First-principles data

When a Pt atom (bonded to 9 Pt at 2.77 to 3.06 Å and 2 Hf at 2.88 to 3.15 Å; 2.9 Å from the defect's centre; 0.3 Å outside the electrode's outer plane) at H on O's site (1.9 Å into the amorphous HfO2 from the electrode's outer plane) in a stack of amorphous HfO2 between Pt(111) electrodes is calculated with PBEsol ΔSCF on r2SCAN geometries (remark: atoms' shifts narrowly missed their lab check; one small model of the interface; the stack has a lower, rebuilt form; includes a wider rearrangement of the stack; atoms move off their sites), the Pt 4f XPS peak shift on the binding-energy scale, measured from the mean position inside the defect-free electrode is -0.09 eV, the Pt 4f core-level shift in the initial-state approximation, relative to the average for atoms inside the electrode in the absence of the defect is -0.45 eV and the total minus initial-state Pt 4f core-level shift, both measured from the mean line inside the electrode in the defect-free model is 0.36 eV.